Computed values

Crystal	Space group	Case	Theory	Remark	Result
Fe-Co compound Fe3Co2	No. 12	ε_biax = +1% in the (010) plane	PET-OMat-S (machine-learned potential)	-	energy relative to the unstrained cell 1.736 meV/atom; mean in-plane stress, positive in tension 2.368 GPa
delta′-Ti2N	-	ε_biax = -2% in the (001) plane	GFN1-xTB (tight binding)	-	energy relative to the unstrained cell 6.905 meV/atom; mean in-plane stress, positive in tension -4.978 GPa
gamma-GaSe	No. 160	ε_biax = -2% in the (0001) plane	PBE+D3(BJ)	-	energy relative to the unstrained cell 7.569 meV/atom; mean in-plane stress, positive in tension -2.409 GPa
V2CSi	No. 166	under biaxial strain of +2.25% in the (0001) plane, other dimensions fixed	SevenNet-l3i5 (machine-learned potential)	-	energy relative to the unstrained cell 14.06 meV/atom; mean in-plane stress, positive in tension 8.355 GPa
cubic SrTiO3	Pm-3m	+2% biaxial strain in the (001) plane	PET-OMat-S (machine-learned potential)	-	energy relative to the unstrained cell 9.973 meV/atom; mean in-plane stress, positive in tension 6.240 GPa
ZrTiTa2Ir4Si4	No. 6	ε_biax = -1% in the (001) plane	PET-OMAD-S (machine-learned potential)	-	energy relative to the unstrained cell 3.536 meV/atom; mean in-plane stress, positive in tension -3.824 GPa
Be-Ti compound Be3Ti	No. 166	+0.8% [11-20] uniaxial strain	CHGNet 0.3.0 (machine-learned potential)	-	energy relative to the unstrained cell 0.267 meV/atom; uniaxial stress, positive in tension 1.059 GPa
Sb2Te3	No. 166	under biaxial strain of +3% in the (0001) plane, other dimensions fixed	PET-MAD-S 1.6+D3(BJ) (machine-learned potential)	-	energy relative to the unstrained cell 13.58 meV/atom; mean in-plane stress, positive in tension 2.078 GPa
Sn2PI	No. 26	under biaxial strain of -2.25% in the (100) plane, other dimensions fixed	r²SCAN+rVV10	doubtful: it includes the strain energy of another functional's geometry	energy relative to the unstrained cell 3.972 meV/atom
ZrTiO4	I-4m2	+1.6% biaxial strain in the (001) plane	PBEsol	-	energy relative to the unstrained cell 5.399 meV/atom; mean in-plane stress, positive in tension 4.201 GPa
Al3InAs4 (aluminum indium arsenide)	No. 215	-0.5% [110] uniaxial strain	r2SCAN	-	energy relative to the unstrained cell 0.198 meV/atom; uniaxial stress, positive in tension -0.532 GPa
TaNb3O8	Cmmm	+1% biaxial strain in the (001) plane	PBEsol	doubtful	energy relative to the unstrained cell 2.715 meV/atom
MoSSe	No. 186	under biaxial strain of +2.4% in the (0001) plane, other dimensions fixed	MACE-MPA-0+D3(BJ) (machine-learned potential)	-	energy relative to the unstrained cell 18.26 meV/atom; mean in-plane stress, positive in tension 6.006 GPa
LiAgSe	P4/nmm	-1% biaxial strain in the (001) plane	PBE	-	energy relative to the unstrained cell 0.932 meV/atom; mean in-plane stress, positive in tension -0.815 GPa
tetragonal BaTiO3	P4mm	+2% uniaxial strain along [100], other dimensions held	SevenNet-l3i5 (machine-learned potential)	-	energy relative to the unstrained cell 3.984 meV/atom; uniaxial stress, positive in tension 4.604 GPa
Ba2PbSnO6 (barium lead tin oxide)	No. 123	ε_biax = +0.5% in the (001) plane	PBEsol	-	energy relative to the unstrained cell 0.566 meV/atom; mean in-plane stress, positive in tension 1.407 GPa
MgZnO2 (magnesium zinc oxide)	No. 166	-3% [0001] uniaxial strain	PBEsol+D3(BJ)	-	energy relative to the unstrained cell 7.463 meV/atom; uniaxial stress, positive in tension -8.336 GPa
Fe-Co-Sn compound FeCoSn2	No. 191	under biaxial strain of +3.6% in the (0001) plane, other dimensions fixed	PBE	doubtful	energy relative to the unstrained cell 36.32 meV/atom
Sn2Ge3Si3	No. 8	-2.4% [100] uniaxial strain	PET-MAD-S 1.6 (machine-learned potential)	-	energy relative to the unstrained cell 4.975 meV/atom; uniaxial stress, positive in tension -2.724 GPa
Cu2ZnSnO4	P-3m1	-0.8% biaxial strain in the (0001) plane	rigid-ion Morse (force field)	-	energy relative to the unstrained cell 1.214 meV/atom; mean in-plane stress, positive in tension -1.878 GPa
InGaAsP	No. 8	ε_biax = -2% in the (010) plane	WC	-	energy relative to the unstrained cell 8.290 meV/atom; mean in-plane stress, positive in tension -2.757 GPa
LiAuO	Fddd	-2.25% uniaxial strain along [100]	optB88-vdW	doubtful: it relaxed to a cell whose proportions differ from the given one's by over 8%	energy relative to the unstrained cell 1.709 meV/atom; uniaxial stress, positive in tension -1.794 GPa
PbGeS2Se2	-	2D sheet, biaxially strained in plane by +0.8%	PET-MAD-S 1.6 (machine-learned potential)	-	energy relative to the unstrained cell 1.348 meV/atom; mean in-plane stress, positive in tension 0.671 N/m
Cu2InAlO4 (copper indium aluminum oxide)	No. 12	under +4.5% shear between [001] and [010]	SevenNet-0 (machine-learned potential)	-	energy relative to the unstrained cell 4.771 meV/atom; shear stress 2.779 GPa
WS2	-	sheet, +1% biaxial strain in its plane	PBE	-	energy relative to the unstrained cell 3.186 meV/atom; mean in-plane stress, positive in tension 1.701 N/m
Zr5C2N3	No. 12	+1.5% [100] uniaxial strain	SevenNet-0 (machine-learned potential)	-	energy relative to the unstrained cell 2.732 meV/atom; uniaxial stress, positive in tension 4.572 GPa
WSeTe	-	sheet, +2.25% uniaxial strain along a shortest lattice vector, other dimensions held	LDA	-	energy relative to the unstrained cell 5.542 meV/atom; uniaxial stress, positive in tension 2.418 N/m
Ba3ZrTi2O9 (barium zirconium titanium oxide)	No. 123	under +1.5% shear between [100] and [001]	rigid-ion Morse (force field)	-	energy relative to the unstrained cell 1.044 meV/atom; shear stress 1.648 GPa
Li3Ti8O16 (lithium titanium oxide)	No. 115	-1.5% [001] uniaxial strain	CHGNet 0.3.0 (machine-learned potential)	-	energy relative to the unstrained cell 0.452 meV/atom; uniaxial stress, positive in tension -0.893 GPa
Co-Pt-Ni compound CoPtNi	No. 156	uniaxially strained by +1.5% along [11-20], zero transverse strain	SevenNet-l3i5 (machine-learned potential)	-	energy relative to the unstrained cell 2.295 meV/atom; uniaxial stress, positive in tension 3.792 GPa
GeSiO4	No. 82	under biaxial strain of +1.5% in the (110) plane, other dimensions fixed	PBE	-	energy relative to the unstrained cell 1.443 meV/atom; mean in-plane stress, positive in tension 1.190 GPa
defect chalcopyrite ZnIn2Se4	-	ε_biax = +2% in the (001) plane	PBE+D4	-	energy relative to the unstrained cell 3.309 meV/atom; mean in-plane stress, positive in tension 0.937 GPa